First-principles data

Q: What does LAK on r²SCAN geometries give for an O atom (bonded to 2 In, 1 Ga and 1 Zn; 3.63 Å from the defect) at an O vacancy (charge +2; the missing O was bonded to 3 In and 1 Ga; nearest metals In at 2.0 Å, Ga at 2.2 Å, In at 2.4 Å, In at 2.8 Å and Zn at 3.5 Å) in amorphous InGaZnO4 with a low mass density of 4.75 g cm⁻³ (remark: such values missed their lab check; a learned potential made the glass; the sign means little, as η is near 1)?
A: The quadrupole coupling C_Q of ¹⁷O is -2.41 MHz.